Calculated properties

Formula & Space group & Theory & Calculated direct gap E$_g$,dir [eV] \\
\hline
tetragonal Ca$_2$SrZr$_2$O$_7$ & I4/mmm, #139 & DFT-HSE06 & 5.056 \\